## regular Hf-O bond near the interface of orthorhombic HfO$_{2}$(100) on amorphous SiO$_{2}$, 0.6 Å into the orthorhombic HfO2 from interface 1, total charge 0, reaction: Hf-O + H2O → Hf-OH + H-O
HSE06 + transition-state theory with a kT/h prefactor results
remark: one path at one site in one model; a route with other bond changes is lower; not checked against measurements
log10 of the zero-point-corrected forward rate per second (at 125 °C): 0.6
log10 of the zero-point-corrected forward rate per second (at 400 °C): 5.9
log10 of the zero-point-corrected reverse rate per second (at 125 °C): 2.4
log10 of the zero-point-corrected reverse rate per second (at 400 °C): 6.9